Calculated properties

Calculations on BaIrSbO6 (P312) with r2SCAN+D3(BJ) (remark: doubtful) yield an electron effective mass of 3.36 m_e.